Calculated properties

Fe5Al4Si (space group P4/mmm) was studied in revTPSS (remark: the magnetic order is undecided), where its magnetic moment equals 0.24 Bohr magnetons per atom.
Within DFT-PBEsol, MoYC₂ (space group Pnma, #62) is found to have a K_0 of 213 GPa.
GaTlTe₂ (space group I4/mcm, #140) was studied in r2SCAN+rVV10, where its elastic shear modulus equals 17 GPa and its Young modulus equals 43 GPa.
NiAs-type NbS was studied in PBEsol+DMFT at 600 K with a fixed double counting, paramagnetic, where its DMFT-calculated electronic gap of the paramagnet equals 0.0 eV, its mass enhancement m*/m from DFT+DMFT equals 1.12, its Sommerfeld coefficient γ per formula unit from DMFT equals 3.6 mJ/(mol K²), its DMFT local moment μ_loc (instantaneous) equals 1.692 μ_B and its long-time local moment from DMFT equals 0.14 μ_B.
ordered ZnTe₀.₂Se₀.₈ (space group I-4m2, #119) was studied in HSE06+D3, where its magnetic moment equals 0.00 Bohr magnetons per atom.
Within DFT-r2SCAN, the (0001) surface of Ag6CrF12 (space group R-3) is found to have a work function φ of 6.49 eV.
Within DFT-PBEsol, Sc₆S₅ (space group C2/m, #12) is found to have a density of 3.60 g/cm^3, an energy relative to competing phases of -6 meV/atom and a density of states at the Fermi energy of 0.41 per eV per atom.
Within DFT-r2SCAN, Cr₅GaSe₈ (space group F-43m, #216) is found to have a maximum magnetic moment on an individual atom of 3.55 μ_B, a saturation magnetization of 0.66 T, a magnitude of the spin polarisation P at the Fermi energy of 67 % and a magnetic energy difference ΔE = E_other − E_FM (lowest-energy other order) of 32 meV per magnetic atom.
Within G₀W₀@r2SCAN (with r2SCAN's spin-orbit coupling added), beta-YF₃ is found to have a calculated minimum direct band gap (G0W0+SOC) of 12.25 eV and a calculated difference between the direct and fundamental band gaps (G0W0+SOC) of 0.00 eV.
Within DFT-PBEsol, CrB-type TaB is found to have an elastic shear modulus of 227 GPa and a Young modulus of 544 GPa.
Within r2SCAN+rVV10, InScTe₃ (space group R3m, #160) is found to have a density of 5.46 g/cm^3, an energy relative to competing phases of 12 meV/atom and a cohesive energy of the solid of 3.79 eV atom⁻¹.
Within DFT-r2SCAN, the (112) surface of KYC8O8 (space group P4/mcc) is found to have a surface energy σ of 0.49 J m-2.